Calculated properties

Within r2SCAN molecular dynamics, the Se primary knock-on atom (PKA) in WSe2 (2H polytype, bonded to 3 W, 150-atom cell at 0 K, at r2SCAN+rVV10's lattice, kicked about 3° off [000-1], 128° from pointing at a bonded neighbour, on a line that passes 0.2 Å from the W atom 4.9 Å ahead, one trajectory after a recoil of 46.9 eV) is found to have a potential energy relative to the perfect crystal at 61.81 fs of 17.97 eV, a potential energy relative to the perfect crystal at 91.16 fs of 24.24 eV, a potential energy relative to the perfect crystal at 137.36 fs of 32.88 eV, a potential energy relative to the perfect crystal at 205.96 fs of 22.33 eV, a potential energy relative to the perfect crystal at 310.37 fs of 22.99 eV and a potential energy relative to the perfect crystal at 465.27 fs of 22.30 eV.